Calculated properties

With DFT (PBE), we obtain for MnAg (Pm-3m) (remark: not the ground state) a density of states within about 0.2 eV of the Fermi level of 0.569 states/eV per atom, a mean Fermi velocity of 6.437 10⁵ m/s, a spin polarisation near the Fermi level of -43.51 % and a largest spin moment on one atom of 4.140 μB.

Calculations on La2FeAlO6 (P4/mmm) with DFT-LDA yield a density of states within about 0.2 eV of the Fermi level of 0.252 states/eV per atom, a spin polarisation near the Fermi level of -58.35 % and a largest spin moment on one atom of 2.029 μB.

With BLYP, we obtain for ZrSi3C2Ge2 (R3m) (external pressure of 12 GPa) a density of states within about 0.2 eV of the Fermi level of 0.342 states/eV per atom.

Calculations on zincblende VN with DFT (PBE) yield a density of states within about 0.2 eV of the Fermi level of 1.134 states/eV per atom, a mean Fermi velocity of 2.340 10⁵ m/s, a spin polarisation near the Fermi level of 64.02 % and a largest spin moment on one atom of 0.899 μB.